{"formula": "NbAlO3", "sg": "P-6m2", "xc": "r²SCAN, quasi-harmonic to first order", "r²SCAN orientation-averaged coefficient of linear thermal expansion at 300 K [10⁻⁶/K]": 4.9, "(∂P/∂T)_V at 300 K (r2SCAN) [MPa/K]": 3.59}
{"formula": "NiCrSb2", "sg": "P-3m1", "xc": "r²SCAN, quasi-harmonic to first order", "r²SCAN orientation-averaged coefficient of linear thermal expansion at 300 K [10⁻⁶/K]": 12.8, "average linear thermal expansion coefficient from 300 to 1000 K calculated with r2SCAN [10⁻⁶/K]": 13.2, "mode-averaged Grüneisen parameter at 300 K calculated with the r²SCAN functional": 1.62, "(∂P/∂T)_V at 300 K (r2SCAN) [MPa/K]": 3.36}
{"formula": "SnCu6Sb", "sg": "P-6m2", "xc": "r²SCAN, quasi-harmonic to first order", "r²SCAN orientation-averaged coefficient of linear thermal expansion at 300 K [10⁻⁶/K]": 21.1, "mode-averaged Grüneisen parameter at 300 K calculated with the r²SCAN functional": 2.48, "(∂P/∂T)_V at 300 K (r2SCAN) [MPa/K]": 6.98}
{"formula": "Pd20Pm3P6", "sg": "Fm-3m", "xc": "r²SCAN, quasi-harmonic to first order", "r²SCAN orientation-averaged coefficient of linear thermal expansion at 300 K [10⁻⁶/K]": 14.1, "average linear thermal expansion coefficient from 300 to 1000 K calculated with r2SCAN [10⁻⁶/K]": 14.7, "mode-averaged Grüneisen parameter at 300 K calculated with the r²SCAN functional": 2.68, "(∂P/∂T)_V at 300 K (r2SCAN) [MPa/K]": 6.66}